compound  symmetry  case  functional  remark  result
(101) surface of α-cristobalite SiO₂ with 4.9 Q³ silanols/nm²  -  band of the Si-O stretch of OH bonded to Si and Zr (one mode per cell) at the reacting site after the step O-SiMe3* + ZrCl4 → O-ZrCl3* + SiMe3Cl (earlier: SiMe3(NMe2) binds at O-H and loses NMe2 as HNMe2), 1.6 nm² cell  r2SCAN+rVV10  not checked against measurements; the product may have lower forms; less sure, as it couples to atoms that were held  IR intensity per cell with the field normal to the surface 24 km/mol
bare (0001) surface of β-Si₃N₄ in a reconstructed form  -  one impact of a neutral 5 eV O atom, incident along the normal, on a line that passes 1.78 Å from N 0.8 Å below the top and 0.46 Å from Si 1.9 Å below the top, slab at 0 K, at the moment of the greatest force on the projectile  DFT-r2SCAN  not checked against measurements; one trajectory, not a mean  potential energy referenced to the undisturbed surface and a distant projectile 3.49 eV
(001)-cut slab of θ-Al₂O₃ (C2/m) with 6 cationic layers and vacuum on both sides  -  indexed on a 11.8 × 2.9 × 5.6 Å cell, in-plane lattice relaxed, with areas as cut, bare  HSE06 on r2SCAN+rVV10 geometries  this method missed its lab check; the k-mesh can miss a band edge  mean bulk-based ionization potential (IP) of the top and bottom surfaces 11.03 eV
WF₆ on AlN(101̄0) with NH₂ on all top Al sites and H on all top N sites, one per site  -  coverage 1.08 per nm², reacted: split into WNH2F5 (with NH2 from the surface, on N) and F (on Al), 1 W-F bond opened  ωB97M-V//r2SCAN+rVV10  not checked against measurements; other products may be lower  E_ads for reactive adsorption from the gas phase (negative if exothermic) -1.93 eV
monoclinic HfO₂  -  N_{O}-N_{O}, on the O site with 3 Hf neighbours at a mean 2.08 Å and the O site with 3 Hf neighbours at a mean 2.08 Å, net spin 0 μB at charge 0 and 1 μB at charge -1, in a metastable form at charge -1  DFT-r2SCAN  it has rearranged away from the named sites; one charge is never the lowest (negative U); such energies were too low in their lab check  E_abs for electron photoemission to the conduction band from q = -1 (vertical) 1.64 eV
Sn at the Rh(111)/β-Si₃N₄(0001) coincidence interface  -  one solute atom per 1.56 nm², matched at 25:3 surface cells, rotated by 30°, Si3N4 strained by 2% and 2%  DFT-r2SCAN  not checked against measurements; an idealized interface, with no sites tried inside the Si3N4; the host has moments that may be an artifact; the fracture surfaces are metastable  free-surface segregation energy of a solute from a substitutional site in bulk Rh to the Rh fracture surface (negative if bound) -1.43 eV
4H-SiC  P63mc  interstitial Ag, 4H polytype, charge 0, spin 1/2, about Cs symmetry, nucleus: C with 4 Si at 1.87 to 1.96 Å and 1 Ag at 2.30 Å, 1.96 Å from the atom with the most spin, mean of 2 alike  r2SCAN on HSE06 geometries  this charge is never the stable one  net unpaired spin inside the atomic Voronoi polyhedron 0.039 electrons
boron- and gadolinium-codoped wurtzite AlN, with 12.5% and 12.5% of cation sites occupied, respectively  -  stress-free, one quasi-random Al36B6Gd6N48 cell, uniform polarization reversal through the layered hexagonal structure  HSE06 on r2SCAN+rVV10 geometries  4f levels left out  calculated band gap E_g (at the transition state) 3.33 eV
the reaction Mo((CH3)3CN)2(N(CH3)2)2(g) + 2 SiCl4(g) + 2 H2(g) → MoSi2(s) + 2 CH3C(CH2)CH3(g) + 2 CH3NCH2(g) + N2(g) + 8 HCl(g)  -  -  ωB97M-V with measured sublimation enthalpies and rev-vdW-DF2's formation energy of the solid  this method missed its lab check  reaction enthalpy at 298 K 6.36 eV
amorphous In-Ga-Zn-O (In:Ga:Zn = 2:1:3)  -  Zn atom (bonded to 4 O at 1.91 to 2.03 Å), defect-free, quenched sample 4  LAK on r2SCAN geometries  such values missed their lab check; a learned potential made the glass  C_Q(⁶⁷Zn) 20.2 MHz
decomposition of surface-bound SiH₄ to surface-bound SiH₃ and H on Ru(0001) with 6.9 coadsorbed Cl atoms per nm²  -  1.02 nm² cell  harmonic transition-state theory on r2SCAN+rVV10//rev-vdW-DF2  the same calculation in rev-vdW-DF2 missed its lab check on clean surfaces' barriers; it may split as it lands  log10 of the forward rate constant in s⁻¹ at 200 °C 11.3; log10 of the forward rate constant in s⁻¹ at 300 °C 11.6; log10 of the forward rate constant in s⁻¹ at 400 °C 11.8
MgAl₂O₄  Fd3̄m  spinel structure, in shear on (111) along [11-2], other stresses relaxed  DFT-PBEsol  the same calculation in r2SCAN missed its lab check; in r2SCAN an instability sets in before the peak  ideal shear strength (first maximum of the true stress) 23.0 GPa